DFT results

Task: estimate the DFT (PBEsol) result for tetragonal intermetallic MgNiPdAl [I4/mmm].
Answer: longitudinal wave speed c$_L$ in a polycrystal 5.288 km/s, S-wave velocity of the polycrystalline material 2.595 km/s and Debye temperature from elastic wave velocities 361.1 K

Q: What does DFT-LDA give for SrCaNBr [R-3m]?
A: The effective mass of electrons is 0.55 m0.

Task: estimate the AM05 result for orthorhombic tungsten aluminum sulfide WAlS$_4$ [Cmmm].
Answer: N(E) within ~0.4 eV of E$_F$ 0.540 states/eV per atom

Task: estimate the DFT (PBEsol) result for monoclinic scandium indium aluminum nitride ScInAl$_2$N$_4$ [Cm].
Answer: mean high-frequency relative permittivity 7.416 and static refractive index n(0) averaged over directions 2.723

Task: estimate the EAM (force field) result for trigonal intermetallic PdAgCu [P3m1].
Answer: volume per atom 14.8 A^3/atom

Q: What does PET-OMat-S (machine-learned potential) give for tetragonal intermetallic MnCr$_7$ [I4/mmm]?
A: The volume per atom is 11.5 A^3/atom.

Task: estimate the DFT (PBEsol) result for Y2NiMg [P4/mmm] (on the lattice of Y2NiZn) (remark: doubtful).
Answer: ρ(300 K) 26.7 μΩ-cm

Q: What does HSE06 hybrid DFT give for tetragonal intermetallic Ti$_3$NbMoAl$_3$ [P4mm]?
A: The N(E) within ~0.2 eV of E$_F$ is 0.643 states/eV per atom.

Task: estimate the HSE06 hybrid DFT result for half-Heusler ErPtBi (cell parameters taken from ErPtSb) (remark: doubtful: the run may have ended in a false, metastable or unconverged electronic or spin state).
Answer: N(E) within ~0.2 eV of E$_F$ 2.232 states/eV per atom, spin polarization around the Fermi energy -97.06 % and highest spin moment of any atom 2.898 μB

Task: estimate the PET-OMat-S (machine-learned potential) result for tetragonal intermetallic Ir$_2$PtNiAl$_2$ [P4mm].
Answer: volume per atom 13.6 A^3/atom

Q: What does r2SCAN meta-GGA give for cubic vanadium silicide VSi [P2$_1$3] (cell parameters taken from WSi)?
A: The ρ(300 K) is 38.8 μΩ-cm.

Task: estimate the HSE06 hybrid DFT result for AuAgInSn3 [Pmm2].
Answer: volume per atom 25.1 A^3/atom

Q: What does HSE06 hybrid DFT give for Sr2MnO4 [I4/mmm] (remark: not the ground state)?
A: The highest spin moment of any atom is 2.659 μB.
As measured, it has an ordered moment of 2.42 μB (K2NiF4 type, for Mn, along c, neutron diffraction).

Q: What does MACE-MPA-0+D3(BJ) (machine-learned potential) give for wurtzite BeS [P63mc]?
A: The volume per atom is 14.3 A^3/atom.

Task: estimate the r2SCAN+rVV10 result for orthorhombic intermetallic Zr$_4$NiCu [Cmmm].
Answer: volume per atom 18.7 A^3/atom

Q: What does PET-OMAD-S (machine-learned potential) give for MgZnAl [P-62m]?
A: The bulk modulus B$_0$ is 61 GPa.